{"compound": "defect chalcopyrite HgIn2Te4", "space_group": "I-4, #82", "method": "G0W0 with spin-orbit coupling", "theoretical energy band gap [eV]": 1.19, "expt.": "band gap 0.86 eV (defect chalcopyrite (uncertain), 298 K)"}
{"compound": "YAgTe2", "space_group": "P-421m", "method": "r2SCAN meta-GGA", "shear modulus G [GPa]": 22, "elastic modulus [GPa]": 57}
{"compound": "NiCo2Se4", "space_group": "Fd-3m, #227", "method": "r2SCAN meta-GGA", "atomic volume [Å³ per atom]": 16.9}
{"compound": "Ag2Sn2Si3P6", "space_group": "I-42m", "method": "r2SCAN meta-GGA", "net magnetization [μB/atom]": 0.00}